Calculated properties

LDA gives TiSrSi2O7 [Cmcm, #63] (+1.5% uniaxial strain parallel to [001]) an elastic strain energy of 2.096 meV/atom and a uniaxial stress σ (positive in tension) of 3.826 GPa.
LDA gives AlGe2Sb [I-42d, #122] ((001) in-plane biaxial strain of +1.6%) an elastic strain energy of 3.998 meV/atom and a mean biaxial stress (tension positive) of 1.539 GPa.
MACE-MPA-0 (machine-learned potential) gives alpha-SrSiO3 [C2/c] (+2.4% biaxial strain in the (001) plane) an elastic strain energy of 5.640 meV/atom and a mean biaxial stress (tension positive) of 2.351 GPa.
GFN1-xTB (tight binding) gives zinc-blende BP [F-43m, #216] (+1% uniaxial strain parallel to [110]) an elastic strain energy of 1.206 meV/atom and a uniaxial stress σ (positive in tension) of 3.199 GPa.
r2SCAN predicts that Cd7MgSSe7 [P3m1, #156] ((0001) plane strained biaxially by -1.5%, remaining dimensions unchanged) has an elastic strain energy of 4.748 meV/atom and a mean biaxial stress (tension positive) of -1.867 GPa.
rev-vdW-DF2 predicts that Al2S2IBr [Cm, #8] (strained +1.2% in shear between [010] and [100]) has an elastic strain energy of 0.105 meV/atom and a shear stress component of 0.099 GPa.
PBEsol gives rock-salt GaN (-1% uniaxial strain parallel to [001]) an elastic strain energy of 0.870 meV/atom and a uniaxial stress σ (positive in tension) of -2.645 GPa.
PBEsol gives MgZn2In2O6 [R3m] (-1% biaxial strain in the (11-20) plane) an elastic strain energy of 1.355 meV/atom and a mean biaxial stress (tension positive) of -1.692 GPa.
PBEsol predicts that PdNa2H6 [Fm-3m, #225] (uniaxially strained by +3% along [001], zero transverse strain) has an elastic strain energy of 1.205 meV/atom and a uniaxial stress σ (positive in tension) of 1.214 GPa.
r2SCAN+D3(BJ) predicts that RbHS [Cmcm, #63] ((001) in-plane biaxial strain of -1%) has an elastic strain energy of 0.368 meV/atom and a mean biaxial stress (tension positive) of -0.238 GPa.
r2SCAN predicts that chalcopyrite MgSiP2 (-0.75% uniaxial strain parallel to [001]) has an elastic strain energy of 0.158 meV/atom and a uniaxial stress σ (positive in tension) of -0.305 GPa.
PBEsol predicts that BiTaLi2O6 [R3, #146] ((0001) in-plane biaxial strain of +0.5%) has an elastic strain energy of 0.359 meV/atom and a mean biaxial stress (tension positive) of 1.039 GPa.
PET-MAD-S 1.6 (machine-learned potential) gives MgGeN2 [P3m1] (-3% uniaxial strain along [0001]) an elastic strain energy of 10.06 meV/atom and a uniaxial stress σ (positive in tension) of -8.719 GPa.
optB88-vdW predicts that In4NSbPAs [Cm] (-0.75% uniaxial strain along [010]) has an elastic strain energy of 0.231 meV/atom and a uniaxial stress σ (positive in tension) of -0.478 GPa.
r2SCAN gives wurtzite ZnS [P63mc] (+2.4% uniaxial strain along [11-20]) an elastic strain energy of 3.113 meV/atom and a uniaxial stress σ (positive in tension) of 2.243 GPa.
MACE-MPA-0 (machine-learned potential) gives Cu3Ti-type SnCu3 ((010) in-plane biaxial strain of -2.4%) an elastic strain energy of 7.673 meV/atom and a mean biaxial stress (tension positive) of -3.462 GPa.
CHGNet 0.3.0 (machine-learned potential) gives Pt2Te [P63/mmc] (+3% uniaxial strain along [1-100]) an elastic strain energy of 2.827 meV/atom and a uniaxial stress σ (positive in tension) of 1.432 GPa.
PET-OMat-S+D3(BJ) (machine-learned potential) gives delafossite CuGaO2 [R-3m] (+1% biaxial strain in the (10-10) plane, other dimensions held) an elastic strain energy of 2.978 meV/atom and a mean biaxial stress (tension positive) of 4.197 GPa.
rVV10 gives TeSe2 [C2, #5] (-3% uniaxial strain parallel to [010]) (remark: doubtful: it relaxed to a cell whose proportions differ from the given one's by over 8%) an elastic strain energy of 2.186 meV/atom and a uniaxial stress σ (positive in tension) of -0.808 GPa.
r2SCAN+D4 gives MgZnTe2 [P-4m2] (-1.5% biaxial strain in the (001) plane) an elastic strain energy of 2.345 meV/atom and a mean biaxial stress (tension positive) of -0.829 GPa.
MACE-MPA-0+D3(BJ) (machine-learned potential) gives GaAlIn2P3As [Cm, #8] ((010) in-plane biaxial strain of -1%) an elastic strain energy of 2.218 meV/atom and a mean biaxial stress (tension positive) of -1.519 GPa.
r2SCAN predicts that MgHfN2 [R-3m] (-0.5% uniaxial strain along [0001]) has an elastic strain energy of 0.352 meV/atom and a uniaxial stress σ (positive in tension) of -1.892 GPa.
MACE-MPA-0 (machine-learned potential) predicts that 211 MAX phase AlV2C ((11-20) plane strained biaxially by -1.5%, remaining dimensions unchanged) has an elastic strain energy of 7.723 meV/atom and a mean biaxial stress (tension positive) of -7.091 GPa.
PET-OMAD-S (machine-learned potential) gives GaY3Se2 [Immm, #71] ((001) in-plane biaxial strain of -2%) an elastic strain energy of 7.634 meV/atom and a mean biaxial stress (tension positive) of -2.702 GPa.